Computed values

Calculations on W substituting for Al at the Σ5 (310)[001] symmetric tilt grain boundary in CsCl-type RhAl (substituting for Al 1.3 Å from the boundary plane, one solute atom per 0.84 nm²) with r²SCAN (remark: not checked against measurements) yield a segregation energy relative to a substitutional site in bulk RhAl (negative = favorable segregation) of -0.73 eV.